Computed values

- Mn2(PO4)Cl (Pna21): HSE06 theoretical least direct gap 5.15 eV
- Sr3Cu2O4F2 (I4/mmm): HSE06 theoretical least direct gap 3.53 eV
- Sc2BaS4 (Pnma, no. 62): HSE06 theoretical least direct gap 2.26 eV, theoretical band gap with spin-orbit coupling 2.24 eV
- Sm2MoO6 (C2/c): r2SCAN (remark: 4f levels left out) theoretical least direct gap 2.46 eV
- NH11F8 (P2_1/c, no. 14): HSE06 theoretical least direct gap 9.98 eV, theoretical band gap with spin-orbit coupling 9.98 eV
- Gd3Si2O8Br (Ima2, no. 46): HSE06 theoretical least direct gap 5.66 eV
- TaK2F8 (P-1, no. 2): HSE06 theoretical least direct gap 4.39 eV, theoretical band gap with spin-orbit coupling 4.38 eV
- OsCs2O2F4 (I4/mmm, no. 139): HSE06 theoretical least direct gap 3.16 eV, theoretical band gap with spin-orbit coupling 3.12 eV, theoretical least direct gap with spin-orbit coupling 3.13 eV